Crystal, Symmetry, Theory, Remark, Density [g/cm³], lab value
Sc6FeP2 (scandium iron phosphide), "Pmc21, #26", r2SCAN, -, 3.75, -
Ca3CoRhO6 (calcium cobalt rhodium oxide), "C2/c, #15", r²SCAN+U, -, 4.81, -
PbHfF6 (lead hafnium fluoride), "Cmme, #67", r2SCAN, -, 7.42, -
ErCoGe2 (erbium cobalt germanide), "Cmcm, #63", r2SCAN, -, 8.99, -
LaCoO3 (lanthanum cobalt oxide), "R-3c, #167", r²SCAN+U, -, 7.32, "density = 7.3 g/cm³ (perovskite, from unit-cell volume)"
K3PtHS2O6Cl2, "Cmc21, #36", r2SCAN, -, 3.26, -
ordered ZnIn0.5Ga0.5, "Cmcm, #63", r2SCAN, elastically unstable, 7.08, -
ZrZnGa6 intermetallic, "Cmmm, #65", r2SCAN, -, 6.88, -
Mn2FeO4, C2/m, r²SCAN+U, -, 4.95, -
Ba3Ti2S7 (barium titanium sulfide), "I4/mmm, #139", r2SCAN, -, 4.17, -
Mo2Co3Ga intermetallic, "P63/mmc, #194", r2SCAN, -, 9.47, -
Ti3MnRu2 intermetallic, "P4/mmm, #123", r2SCAN, -, 7.70, -
LuBiO4, I41/a, r2SCAN, elastically unstable, 9.75, -
Pd2AuF11 (palladium gold fluoride), "Ibam, #72", r²SCAN+rVV10, elastically unstable, 4.74, -
MnGa2F6 (manganese gallium fluoride), "C2/c, #15", r²SCAN+U, elastically unstable, 3.81, -
In3Bi intermetallic, "P4/mmm, #123", r²SCAN+rVV10, elastically unstable, 8.30, -
In8Ga2Sn intermetallic, "C2/m, #12", r2SCAN, -, 7.00, -
La6RuSe5 (lanthanum ruthenium selenide), "C2/m, #12", r²SCAN+rVV10, -, 6.50, -
YVSn intermetallic, "P4/nmm, #129", r2SCAN, elastically unstable, 6.12, -
Rb2LiTiF6 (rubidium lithium titanium fluoride), "Immm, #71", r²SCAN+U, -, 4.02, -
Ca2RhZrO6 (calcium rhodium zirconium oxide), "P21/c, #14", r2SCAN, -, 5.09, -
C5H3CuN5O2, C2/c, r²SCAN+rVV10, -, 2.17, -
BaCu3InS4 (barium copper indium sulfide), "Ama2, #40", r2SCAN, -, 4.99, -
Mn5FeO12, C2/m, r²SCAN+U+rVV10, -, 4.64, -
Al2GeO, I-42d, r2SCAN, elastically unstable, 3.76, -
ordered YCuSn0.5Si0.5, "P-6m2, #187", r2SCAN, -, 6.15, -
BaMnN3 (barium manganese nitride), "Cmcm, #63", r2SCAN, -, 5.18, -
CaMnF4 (calcium manganese fluoride), "P4/nbm, #125", r²SCAN+U, elastically unstable, 3.69, -
FeV2S4 (iron vanadium sulfide), "C2/m, #12", r2SCAN, -, 4.08, -
C34H20CaO8, "P-1, #2", r²SCAN+rVV10, -, 1.22, -
Sc4C2O, "R-3m, #166", r2SCAN, elastically unstable, 3.59, -
HfTaSn intermetallic, "P4/nmm, #129", r2SCAN, elastically unstable, 12.8, -